monoclinic Cd2Ge2AsP3 in C2; r²SCAN; pressure derivative of the band gap 91.1 meV/GPa; calculated volumetric deformation potential of the energy gap -6.42 eV; calculated rate of change of the minimum vertical gap with the natural logarithm of volume -6.42 eV; modulus of hydrostatic compression 70.5 GPa
MnFeS3 in P21/m; r²SCAN; pressure derivative of the band gap 3.9 meV/GPa; calculated volumetric deformation potential of the energy gap -0.22 eV; calculated rate of change of the minimum vertical gap with the natural logarithm of volume -0.48 eV; log-log slope of magnetic moment versus volume 0.66; modulus of hydrostatic compression 55.5 GPa
monoclinic KB5O7(OH)2 in P21/c; r²SCAN; pressure derivative of the band gap 107 meV/GPa; calculated volumetric deformation potential of the energy gap -3.83 eV; calculated rate of change of the minimum vertical gap with the natural logarithm of volume -4.37 eV; modulus of hydrostatic compression 35.8 GPa
hexagonal Rb3Mo2Br9 in P63/mmc; r2SCAN+U+rVV10; pressure derivative of the band gap -79.4 meV/GPa; calculated volumetric deformation potential of the energy gap 1.29 eV; calculated rate of change of the minimum vertical gap with the natural logarithm of volume 1.30 eV; log-log slope of magnetic moment versus volume 0.12; modulus of hydrostatic compression 16.3 GPa
orthorhombic Mg2InPN4 in Pmn21; r²SCAN; pressure derivative of the band gap 42.2 meV/GPa; calculated volumetric deformation potential of the energy gap -6.62 eV; calculated rate of change of the minimum vertical gap with the natural logarithm of volume -6.62 eV; modulus of hydrostatic compression 157 GPa
RbVO(SO4)2 in P212121; r²SCAN; pressure derivative of the band gap -10.5 meV/GPa; calculated volumetric deformation potential of the energy gap 0.24 eV; calculated rate of change of the minimum vertical gap with the natural logarithm of volume 0.24 eV; modulus of hydrostatic compression 22.5 GPa
orthorhombic Ba2SrTe3 in Immm; r2SCAN+rVV10; pressure derivative of the band gap -63.3 meV/GPa; calculated volumetric deformation potential of the energy gap 2.13 eV; calculated rate of change of the minimum vertical gap with the natural logarithm of volume 1.68 eV; modulus of hydrostatic compression 33.6 GPa
La4PtN2Te2 in C2/m; r2SCAN+rVV10; pressure derivative of the band gap 0.6 meV/GPa; calculated volumetric deformation potential of the energy gap -0.03 eV; calculated rate of change of the minimum vertical gap with the natural logarithm of volume -0.04 eV; modulus of hydrostatic compression 59.0 GPa
orthorhombic Pr6N3S4Br in Pnma; r²SCAN (remark: 4f levels left out); pressure derivative of the band gap -5.3 meV/GPa; calculated volumetric deformation potential of the energy gap 0.40 eV; calculated rate of change of the minimum vertical gap with the natural logarithm of volume 0.06 eV; modulus of hydrostatic compression 75.6 GPa
monoclinic BiSb3S6 in P21/m; r2SCAN+rVV10; pressure derivative of the band gap -71.3 meV/GPa; calculated volumetric deformation potential of the energy gap 2.28 eV; calculated rate of change of the minimum vertical gap with the natural logarithm of volume 2.08 eV; modulus of hydrostatic compression 32.0 GPa
CuTi2O5 in C2/c; r²SCAN; pressure derivative of the band gap -17.9 meV/GPa; calculated volumetric deformation potential of the energy gap 3.04 eV; calculated rate of change of the minimum vertical gap with the natural logarithm of volume 2.81 eV; log-log slope of magnetic moment versus volume 0.09; modulus of hydrostatic compression 170 GPa
Co2P2O7 in P-1; r2SCAN+U; pressure derivative of the band gap -5.4 meV/GPa; calculated volumetric deformation potential of the energy gap 0.74 eV; calculated rate of change of the minimum vertical gap with the natural logarithm of volume 0.51 eV; log-log slope of magnetic moment versus volume 0.05; modulus of hydrostatic compression 138 GPa